First-principles data

r2SCAN+rVV10 run on α-cristobalite SiO2(101) with 4.9 single silanols per nm², band of the antisymmetric C-H stretch of CH3 bonded to N (the lower in wavenumber of 2 such; 6 modes per cell) at the reacting site after the step Ge-O-H* + Hf(NMe2)4 → Ge-O-Hf(NMe2)3* + HNMe2 (earlier: GeCl4 binds at O-H and loses Cl as HCl, then H2O replaces the grafted group's Cl with OH, releasing HCl (three times)), 1.6 nm² cell (remark: not checked against measurements; the product may have lower forms) finished: absolute IR intensity A per cell (E-field perpendicular to the surface) = 110 km/mol
PBEsol run on β-Si3N4(0001) functionalized with NH2 at 6.0/nm² and NH at 6.0/nm², band of the O-C stretch of CH3 bonded to O (2 modes per cell) at the reacting site after the step N-H* + SiPh(OMe)3 → N-SiPh(OMe)2* + MeOH, 1.5 nm² per periodic cell (remark: not checked against measurements; the product may have lower forms; rough, from few k-points) finished: infrared band strength per cell, summed over the two in-plane axes = 410 km/mol
PBEsol run on bare Si(001) slab with the (2×1) reconstruction, band of the rock of SiH3 bonded to C (mixed with the motion of the slab's own bonds; skeletal bend at C bonded to four Si; the lower in wavenumber of 2 such; one mode per cell) at the reacting site after the step SiH4(g) → SiH3* + H* (at the two atoms of one dimer (bare Si and bare C)), 2.4 nm² per periodic cell (remark: not checked against measurements; another conformer than in r2SCAN+rVV10; the product may have lower forms) finished: absolute IR intensity A per cell (E-field perpendicular to the surface) = 0.0 km/mol